DFT results

bare W(110) surface, ordered monolayer of the thiol C12H23F3S (R-SH → RS* + ½ H2, R = 12,12,12-trifluorododecyl) by BEEF-vdW on rev-vdW-DF2 geometries (remark: not checked against measurements; a small difference, which magnifies errors) => reaction energy per added molecule (on going from 3.54 to 4.04 per nm², negative if favourable) -2.7 eV, reaction energy per added molecule (on going from 4.04 to 4.72 per nm², negative if favourable) -2.2 eV
amorphous HfO2 surface with an OH density of 6.7 nm⁻², inhibitor layer of 1,2,4-triazole (bound by triazole + OH* → C2H2N3* + H2O), lateral cell area: 1.19 nm² by optB88-vdW//r2SCAN+rVV10 (remark: r2SCAN+rVV10 missed its lab check on layers' densities and losses; one patch of a glass that a learned potential made) => reaction energy per added molecule (from 0 to 0.8 per nm²) -0.42 eV, reaction energy per added molecule (from 0.8 to 1.7 per nm²) -0.64 eV, reaction energy per added molecule (from 1.7 to 2.5 per nm²) -0.12 eV, reaction energy per added molecule (from 2.5 to 3.3 per nm²) -0.42 eV, reaction energy per added molecule (from 3.3 to 4.2 per nm²) -0.21 eV, reaction energy per added molecule (from 4.2 to 5 per nm²) 0.74 eV
clean Mo(110) surface, inhibitor layer of (dimethylamino)dimethyl(octyl)silane (bound by SiMe2(nOct)(NMe2) → SiC12H28N* + ½ H2), lateral cell area: 1.54 nm² by rev-vdW-DF2//r2SCAN+rVV10 (remark: r2SCAN+rVV10 missed its lab check on layers' densities and losses) => reaction energy per added molecule (from 0 to 0.7 per nm²) -2.08 eV, reaction energy per added molecule (from 0.7 to 1.3 per nm²) -1.55 eV, reaction energy per added molecule (from 1.3 to 2 per nm²) -0.89 eV, reaction energy per added molecule (from 2 to 2.6 per nm²) -0.53 eV, reaction energy per added molecule (from 2.6 to 3.3 per nm²) 3.68 eV
bare Ru(0001) surface, ordered monolayer of the alcohol C12H26O (R-OH → RO* + ½ H2, R = dodecyl) by r2SCAN+rVV10 on rev-vdW-DF2 geometries (remark: not checked against measurements; a small difference, which magnifies errors) => reaction energy per added molecule (on going from 3.97 to 4.54 per nm², negative if favourable) -1.9 eV, reaction energy per added molecule (on going from 4.54 to 5.29 per nm², negative if favourable) -0.8 eV
clean Cu(111) surface, inhibitor layer of bis(dimethylamino)dimethylsilane (bound by SiMe2(NMe2)2 → SiC6H17N2* + ½ H2), lateral cell area: 1.48 nm² by RPBE//r2SCAN+rVV10 (remark: r2SCAN+rVV10 missed its lab check on layers' densities and losses; this layer may not form) => reaction energy per added molecule (from 0 to 0.7 per nm²) 2.12 eV, reaction energy per added molecule (from 0.7 to 1.3 per nm²) 1.77 eV
clean GaN(10-10), ordered monolayer of the thiol C12H26S (R-SH → RS* + H*, R = dodecyl, H* on a surface anion) by optB88-vdW on rev-vdW-DF2 geometries (remark: not checked against measurements; a small difference, which magnifies errors) => reaction energy per added molecule (on going from 2.43 to 3.04 per nm², negative if favourable) -4.4 eV, reaction energy per added molecule (on going from 3.04 to 4.06 per nm², negative if favourable) -4.3 eV
unmodified WO3(001) in the monoclinic phase, ordered monolayer of the phosphonic acid C6H7O3P (R-PO(OH)2 → RPO3H* + H*, R = phenyl, H* on a surface anion) by optB88-vdW on rev-vdW-DF2 geometries (remark: not checked against measurements; a small difference, which magnifies errors; at one density or more, protons moved, so the layer isn't quite the equation's product) => reaction energy per added molecule (on going from 1.84 to 3.69 per nm², negative if favourable) -2.5 eV
clean Cu2O(111), ordered monolayer of the phosphonic acid C6H2F5O3P (R-PO(OH)2 → RPO3H* + H*, R = pentafluorophenyl, H* on a surface anion) by r2SCAN+rVV10 on rev-vdW-DF2 geometries (remark: not checked against measurements; a non-stoichiometric surface may be more stable; a small difference, which magnifies errors; at one density or more, includes a rearrangement of the surface; at one density or more, a proton has passed between the heads, so the equation gives their average form) => reaction energy per added molecule (on going from 2.15 to 3.23 per nm², negative if favourable) -3.1 eV
bare (101) surface of anatase TiO2, ordered monolayer of the phosphonic acid C12H27O3P (R-PO(OH)2 → RPO3H* + H*, R = dodecyl, H* on a surface anion) by BEEF-vdW on rev-vdW-DF2 geometries (remark: not checked against measurements; a small difference, which magnifies errors) => reaction energy per added molecule (on going from 2.58 to 3.45 per nm², negative if favourable) -2.3 eV
pristine TiN(100), inhibitor layer of HCOOH (bound by HCOOH → CHO2* + ½ H2), lateral cell area: 1.78 nm² by optB88-vdW//r2SCAN+rVV10 (remark: r2SCAN+rVV10 missed its lab check on layers' densities and losses; its electronic state is in doubt) => reaction energy per added molecule (from 0 to 0.6 per nm²) -2.39 eV, reaction energy per added molecule (from 0.6 to 1.1 per nm²) -2.39 eV, reaction energy per added molecule (from 1.1 to 1.7 per nm²) -2.41 eV, reaction energy per added molecule (from 1.7 to 2.2 per nm²) -2.38 eV, reaction energy per added molecule (from 2.2 to 3.4 per nm²) -2.38 eV, reaction energy per added molecule (from 3.4 to 3.9 per nm²) -2.35 eV
amorphous SiO2 surface with an OH density of 4.1 nm⁻², inhibitor layer of p-toluidine (bound by toluidine + OH* → C7H8N* + H2O), lateral cell area: 1.45 nm² by ωB97M-V//r2SCAN+rVV10 (remark: r2SCAN+rVV10 missed its lab check on layers' densities and losses; one patch of a glass that a learned potential made; the slab has a lower form; this layer may not form) => reaction energy per added molecule (from 0 to 0.7 per nm²) -0.03 eV, reaction energy per added molecule (from 0.7 to 1.4 per nm²) -0.01 eV, reaction energy per added molecule (from 1.4 to 2.1 per nm²) 0.00 eV, reaction energy per added molecule (from 2.1 to 2.8 per nm²) 0.10 eV
amorphous Al2O3 surface with an OH density of 7.2 nm⁻², inhibitor layer of pyrrole (bound by pyrrole + OH* → C4H4N* + H2O), lateral cell area: 1.11 nm² by ωB97M-V//r2SCAN+rVV10 (remark: r2SCAN+rVV10 missed its lab check on layers' densities and losses; one patch of a glass that a learned potential made; sensitive to the site; the slab has a lower form; this layer may not form) => reaction energy per added molecule (from 0 to 0.9 per nm²) -0.01 eV, reaction energy per added molecule (from 0.9 to 1.8 per nm²) 0.11 eV, reaction energy per added molecule (from 1.8 to 2.7 per nm²) 0.21 eV, reaction energy per added molecule (from 2.7 to 3.6 per nm²) 0.86 eV
NH2/NH-terminated amorphous Si3N4 (4.3 NH2/nm², 4.3 NH/nm²), inhibitor layer of benzaldehyde (bound by benzaldehyde + H* → C7H7O*), lateral cell area: 1.16 nm² by ωB97M-V//r2SCAN+rVV10 (remark: r2SCAN+rVV10 missed its lab check on layers' densities and losses; one patch of a glass that a learned potential made; the slab has a lower form; this layer may not form) => reaction energy per added molecule (from 0 to 0.9 per nm²) -1.10 eV, reaction energy per added molecule (from 0.9 to 1.7 per nm²) -1.04 eV, reaction energy per added molecule (from 1.7 to 2.6 per nm²) -0.96 eV, reaction energy per added molecule (from 2.6 to 3.4 per nm²) -1.07 eV, reaction energy per added molecule (from 3.4 to 4.3 per nm²) -0.97 eV, reaction energy per added molecule (from 4.3 to 5.2 per nm²) 0.30 eV
bare Au(111) surface, ordered monolayer of the alkyne C20H38 (R-C≡CH → RCC* + ½ H2, R = octadecyl) by r2SCAN+rVV10 on rev-vdW-DF2 geometries (remark: not checked against measurements; without the herringbone reconstruction; a small difference, which magnifies errors) => reaction energy per added molecule (on going from 3.92 to 4.58 per nm², negative if favourable) -1.3 eV, reaction energy per added molecule (on going from 4.58 to 5.49 per nm², negative if favourable) -1.2 eV
bare Pt(111), inhibitor layer of pyridine (bound by pyridine → C5H4N* + ½ H2), 1.67 nm² cell by r2SCAN+rVV10 (remark: this method missed its lab check on layers' densities and losses) => reaction energy per added molecule (from 0 to 0.6 per nm²) -1.65 eV, reaction energy per added molecule (from 0.6 to 1.2 per nm²) -1.50 eV, reaction energy per added molecule (from 1.2 to 1.8 per nm²) -1.44 eV, reaction energy per added molecule (from 1.8 to 2.4 per nm²) -1.30 eV, reaction energy per added molecule (from 2.4 to 3 per nm²) -1.23 eV, reaction energy per added molecule (from 3 to 3.6 per nm²) -1.03 eV